DD-r2SCAN run on CaF2 in Fm-3m, O on F's site next to a vacancy of F, in its lowest form at each charge (remark: not checked against measurements) finished: lowest principal elastic dipole moment at charge 0 (positive sign: defect expands the lattice) = -0.2 eV, P_2 (q = 0), elastic dipole tensor eigenvalue with P_1 ≤ P_2 ≤ P_3 (positive for expansion) = 1.2 eV, largest eigenvalue of the defect force-dipole tensor at charge 0 (positive when the defect expands the lattice) = 1.4 eV
hybrid DFT (HSE06) run on monoclinic zirconia, complex formed by Nb on the Zr site and the O self-interstitial (Nb_Zr–O_i), minimum-energy configuration at every charge state (remark: not checked against measurements) finished: min eig(P_ij), elastic dipole tensor, q = -1, E_F − E_VBM = 0 (positive for expansion) = -8.5 eV, intermediate principal value of the force dipole tensor (elastic dipole, positive for dilation of the crystal) in the -1 charge state, E_F at the valence band top = -3.9 eV, P_max(q = -1, E_F = E_VBM), largest eigenvalue of the elastic dipole tensor (positive = expansion) = 2.0 eV
hybrid DFT (HSE06) run on hexagonal La2O3 in P-3m1, N on O's site next to Si on La's site, in its lowest form at each charge (remark: not checked against measurements) finished: min eig(P_ij), elastic dipole tensor, q = +2, E_F − E_VBM = 0 (positive for expansion) = -12.4 eV, intermediate principal value of the force dipole tensor (elastic dipole, positive for dilation of the crystal) in the +2 charge state, E_F at the valence band top = -3.9 eV, P_max(q = +2, E_F = E_VBM), largest eigenvalue of the elastic dipole tensor (positive = expansion) = 3.6 eV
DD-r2SCAN run on cubic indium oxide, complex formed by Mo on the In site and N on the O site (MoIn–NO), minimum-energy configuration at every charge state (remark: the supercell may bias an open shell's anisotropy; not checked against measurements) finished: min eig(P_ij), elastic dipole tensor, q = +1, E_F − E_VBM = 0 (positive for expansion) = -5.2 eV, intermediate principal value of the force dipole tensor (elastic dipole, positive for dilation of the crystal) in the +1 charge state, E_F at the valence band top = -3.7 eV, P_max(q = +1, E_F = E_VBM), largest eigenvalue of the elastic dipole tensor (positive = expansion) = -2.6 eV
DFT (r2SCAN) run on tetragonal rutile tin dioxide, complex formed by Ga on the Sn site and Ta on the Sn site (GaSn–TaSn), minimum-energy configuration at every charge state (remark: not checked against measurements) finished: lowest principal elastic dipole moment at charge 0 (positive sign: defect expands the lattice) = -12.3 eV, P_2 (q = 0), elastic dipole tensor eigenvalue with P_1 ≤ P_2 ≤ P_3 (positive for expansion) = -10.5 eV, largest eigenvalue of the defect force-dipole tensor at charge 0 (positive when the defect expands the lattice) = -5.5 eV
DFT (r2SCAN) run on cubic boron nitride, Cr interstitial defect (Cr_i), most stable configuration on the diffusion path (remark: not checked against measurements) finished: min eig(P_ij), elastic dipole tensor, q = +2, E_F − E_VBM = 0 (positive for expansion) = 22.6 eV, intermediate principal value of the force dipole tensor (elastic dipole, positive for dilation of the crystal) in the +2 charge state, E_F at the valence band top = 36.9 eV, P_max(q = +2, E_F = E_VBM), largest eigenvalue of the elastic dipole tensor (positive = expansion) = 66.9 eV
DFT (r2SCAN) run on polar orthorhombic hafnium oxide in Pca21, complex formed by La on the Hf site and La on the Hf site (LaHf–LaHf), minimum-energy configuration at every charge state (remark: the pair may not be bound; not checked against measurements) finished: min eig(P_ij), elastic dipole tensor, q = -2, E_F − E_VBM = 0 (positive for expansion) = 34.1 eV, intermediate principal value of the force dipole tensor (elastic dipole, positive for dilation of the crystal) in the -2 charge state, E_F at the valence band top = 38.9 eV, P_max(q = -2, E_F = E_VBM), largest eigenvalue of the elastic dipole tensor (positive = expansion) = 53.1 eV
DD-r2SCAN run on 4H-silicon carbide in P63mc, complex formed by Be on the Si site and S on the C site (BeSi–SC), minimum-energy configuration at every charge state (remark: not checked against measurements) finished: lowest principal elastic dipole moment at charge 0 (positive sign: defect expands the lattice) = 9.2 eV, P_2 (q = 0), elastic dipole tensor eigenvalue with P_1 ≤ P_2 ≤ P_3 (positive for expansion) = 10.2 eV, largest eigenvalue of the defect force-dipole tensor at charge 0 (positive when the defect expands the lattice) = 10.3 eV